Compound  Space group  Functional  Reuss bulk modulus at 300 K by r2SCAN with dispersion forces [GPa]
ordered In0.5Al0.5N  Pna2_1, no. 33  r2SCAN+rVV10, Reuss's bound at 300 K  172.0
cubic potassium bismuthide  Fm-3m, no. 225  r2SCAN+rVV10, Reuss's bound at 300 K  12.1
ordered In0.2Al0.8N  Cmc2_1, no. 36  r2SCAN+rVV10, Reuss's bound at 300 K  191.4